Q: What does LAK on r²SCAN geometries give for an In atom (bonded to 5 O and 1 H; to 5 O without the defect; 2.11 Å from the defect) at an O vacancy holding two H (charge +2; as one H on metal and a hydroxyl; the missing O was bonded to 3 In and 1 Ga; nearest metals Ga at 1.9 Å, In at 2.3 Å, In at 2.4 Å, In at 2.6 Å and In at 3.5 Å) in InGaZnO₄ in a low-density amorphous state at 5.53 g/cm³ (remark: such values missed their lab check, which had only other elements; a learned potential made the glass; includes a lasting rearrangement of the glass)?
A: The ¹¹⁵In C_Q is 246 MHz.